{"compound": "ordered Ga0.25Al0.75P0.5As0.5", "space_group": "Amm2, #38", "system": "-0.8% biaxial strain in the (010) plane", "method": "HSE06", "longest distance from Ga to its first shell of neighbours [Å]": 2.441, "strain normal to the (010) plane [%]": 0.484}
{"compound": "Cu2Ga4In", "space_group": "C2/m, #12", "system": "+1.5% biaxial strain in the (100) plane", "method": "r2SCAN", "longest distance from Ga to its first shell of neighbours [Å]": 3.149, "strain normal to the (100) plane [%]": -1.250}